Calculated properties

Calculations on Sr2GeSiN4 [I-4] with r2SCAN+D3(BJ) yield a ΔH_f of -1.09 eV atom⁻¹.